Calculated properties

Crystal & Symmetry & Functional & Remark & Result \\
\hline
Ru4 Ta1 Ti3 & Pmmm, #47 & r2SCAN & - & states at Fermi level with spin-orbit coupling 0.29 per eV per atom; cohesive energy with spin-orbit coupling 6.47 eV/atom \\
Ag2 Au4 Ca1 Ge1 & R3̄m, #166 & r2SCAN & - & states at Fermi level with spin-orbit coupling 0.24 per eV per atom \\
La6 Sb1 Sn2 Te3 & C2/m, #12 & r²SCAN+rVV10 & - & states at Fermi level with spin-orbit coupling 0.25 per eV per atom \\
tantalum(IV) selenide (TaSe₂) & R3̄m, #166 & r²SCAN+rVV10 & - & states at Fermi level with spin-orbit coupling 0.55 per eV per atom \\
Ir2 Mg1 Mn1 & P4/mmm, #123 & r2SCAN & - & states at Fermi level with spin-orbit coupling 0.54 per eV per atom; cohesive energy with spin-orbit coupling 4.81 eV/atom \\
Ga1 La2 Pd4 Sn1 & P3̄m1, #164 & r2SCAN & - & states at Fermi level with spin-orbit coupling 0.57 per eV per atom \\
Hf2 Sb1 Se2 & R3̄m, #166 & r²SCAN+rVV10 & - & states at Fermi level with spin-orbit coupling 0.42 per eV per atom \\
Ga2 Ir1 Mg8 & C2/m, #12 & r2SCAN & - & states at Fermi level with spin-orbit coupling 0.30 per eV per atom \\
MgAu2Bi & P4/mmm & r2SCAN & - & states at Fermi level with spin-orbit coupling 0.31 per eV per atom \\
La1 O6 Sb2 & P3̄1m, #162 & r2SCAN & - & states at Fermi level with spin-orbit coupling 0.25 per eV per atom \\
Ir1 Nb2 Ti8 & C2/m, #12 & r2SCAN & - & states at Fermi level with spin-orbit coupling 1.04 per eV per atom; cohesive energy with spin-orbit coupling 5.32 eV/atom \\
Mg2ZrIr2 & Cmmm & r2SCAN & - & states at Fermi level with spin-orbit coupling 0.31 per eV per atom; cohesive energy with spin-orbit coupling 4.92 eV/atom \\
Hf4RhGa & I422 & r2SCAN & - & states at Fermi level with spin-orbit coupling 0.57 per eV per atom \\
Ru3 Sm2 Sn5 & I4̄3m, #217 & r2SCAN & 4f levels left out & states at Fermi level with spin-orbit coupling 0.84 per eV per atom \\
Fe1 Pt1 Sc2 & P4/mmm, #123 & r2SCAN & - & states at Fermi level with spin-orbit coupling 0.91 per eV per atom; cohesive energy with spin-orbit coupling 5.07 eV/atom \\
FeTaSe3 & Cmc21 & r²SCAN+rVV10 & - & states at Fermi level with spin-orbit coupling 0.15 per eV per atom \\